Calculated properties

gaseous WF4(OH), name: tetrafluoro(hydroxo)tungsten
functional: PBE0-D3(BJ)//ωB97X-D3(BJ)
remark: not checked against measurements; a ground state's spin is unsure
EA (adiabatic): 1.77 eV
VDE of the anion: 2.54 eV

gaseous GaMe3(AsH3), name: (arsine)trimethylgallium
functional: PBE0-D3(BJ)//ωB97X-D3(BJ)
remark: not checked against measurements; the ion is at best metastable; a dipole-bound anion wouldn't show in this basis
EA (adiabatic): 0.07 eV

gaseous Nb(OEt)3, name: triethoxoniobium
functional: r2SCAN-D4//ωB97X-D3(BJ)
remark: not checked against measurements; the ion is at best metastable
EA (adiabatic): 0.19 eV
VDE of the anion: 0.30 eV

gaseous Co(NO)(SMe2), name: (dimethyl sulfide)(nitrosyl)cobalt
functional: ωB97M-V//ωB97X-D3(BJ)
remark: not checked against measurements; spin-contaminated
EA (adiabatic): 0.05 eV

gaseous AlCl2(CO), name: carbonyldichloroaluminium
functional: ωB97M-V//ωB97X-D3(BJ)
remark: not checked against measurements
electron affinity (adiabatic, anion in loosely held pieces): 2.17 eV

gaseous GaMe(PH3), name: methyl(phosphine)gallium
functional: PBE0-D3(BJ)//ωB97X-D3(BJ)
remark: not checked against measurements; a structure keeps a stray imaginary mode; more diffuse functions might bind the anion more; the ion is at best metastable
EA (adiabatic): 0.09 eV
VDE of the anion: 0.21 eV

gaseous GeCl(PH3), name: chloro(phosphine)germanium
functional: ωB97M-V//ωB97X-D3(BJ)
remark: not checked against measurements; a ground state's spin is unsure
electron affinity (adiabatic, anion in loosely held pieces): 0.93 eV

gaseous Cu, name: copper atom
functional: ωB97M-V//ωB97X-D3(BJ)
remark: not checked against measurements
EA (adiabatic): 1.09 eV

gaseous Mo(OH)4, name: tetrahydroxomolybdenum
functional: ωB97M-V//ωB97X-D3(BJ)
remark: not checked against measurements; a ground state's spin is unsure
EA (adiabatic): 0.86 eV
VDE of the anion: 2.27 eV

gaseous AlH(NEtMe2), name: (ethyldimethylamine)hydridoaluminium
functional: ωB97M-V//ωB97X-D3(BJ)
remark: not checked against measurements; more diffuse functions might bind the anion more; the ion is at best metastable; a dipole-bound anion wouldn't show in this basis
electron affinity (adiabatic, anion in loosely held pieces): -0.45 eV

gaseous In(allyl)Me, name: (allyl)(methyl)indium
functional: B2GP-PLYP-D3(BJ)//ωB97X-D3(BJ)
remark: not checked against measurements; a structure keeps a stray imaginary mode
EA (adiabatic): 1.63 eV
VDE of the anion: 2.12 eV

gaseous TeO2F2, name: difluorodioxotellurium
functional: r2SCAN-D4//ωB97X-D3(BJ)
remark: this method's mean absolute error is over its lab check's limit
EA (adiabatic): 3.43 eV

gaseous CH2FO, name: fluoromethoxy radical
functional: r2SCAN-D4//ωB97X-D3(BJ)
remark: this method's mean absolute error is over its lab check's limit
EA (adiabatic): 2.35 eV

gaseous tBuSH, name: tert-butanethiol
functional: B2GP-PLYP-D3(BJ)//ωB97X-D3(BJ)
remark: not checked against measurements; the ion is at best metastable
electron affinity (adiabatic, anion in loosely held pieces): -0.52 eV
anion VDE (anion is a weakly bound complex of fragments): 2.45 eV

gaseous Ru(OMe), name: methoxoruthenium
functional: ωB97M-V//ωB97X-D3(BJ)
remark: not checked against measurements; unsure, as CCSD(T) disagrees; a ground state's spin is unsure
EA (adiabatic): 0.83 eV
VDE of the anion: 0.91 eV

gaseous Ni(CO)3(NMe3), name: tricarbonyl(trimethylamine)nickel
functional: PBE0-D3(BJ)//ωB97X-D3(BJ)
remark: not checked against measurements
electron affinity (adiabatic, anion in loosely held pieces): 0.68 eV
anion VDE (anion is a weakly bound complex of fragments): 1.41 eV

gaseous NO2, name: nitrogen dioxide
functional: CCSD(T)//ωB97X-D3(BJ)
EA (adiabatic): 2.26 eV

gaseous GaMe3, name: trimethylgallium (TMGa)
functional: PBE0-D3(BJ)//ωB97X-D3(BJ)
remark: not checked against measurements; the ion is at best metastable
EA (adiabatic): -0.13 eV
VDE of the anion: 0.63 eV

gaseous SiF3(OH), name: trifluoro(hydroxy)silane
functional: CCSD(T)//ωB97X-D3(BJ)
remark: not checked against measurements; the ion is at best metastable
EA (adiabatic): -0.77 eV
VDE of the anion: 1.99 eV

gaseous PCl(NCO), name: chloro(isocyanato)phosphorus
functional: ωB97M-V//ωB97X-D3(BJ)
remark: not checked against measurements
EA (adiabatic): 1.67 eV

gaseous Ru(NH2)2, name: diamidoruthenium
functional: CCSD(T)//ωB97X-D3(BJ)
remark: not checked against measurements; a ground state's spin is unsure; a structure keeps a stray imaginary mode
EA (adiabatic): 1.31 eV

gaseous SnCl3(NCMe), name: (acetonitrile)trichlorotin
functional: ωB97M-V//ωB97X-D3(BJ)
remark: not checked against measurements
electron affinity (adiabatic, anion in loosely held pieces): 4.24 eV

gaseous CoS, name: cobalt monosulfide
functional: ωB97M-V//ωB97X-D3(BJ)
remark: not checked against measurements; a ground state's spin is unsure
EA (adiabatic): 1.63 eV
VDE of the anion: 1.72 eV

gaseous Si(SiH3)F3, name: trifluoro(silyl)silane
functional: ωB97M-V//ωB97X-D3(BJ)
remark: not checked against measurements; the ion is at best metastable
EA (adiabatic): -0.02 eV
VDE of the anion: 1.40 eV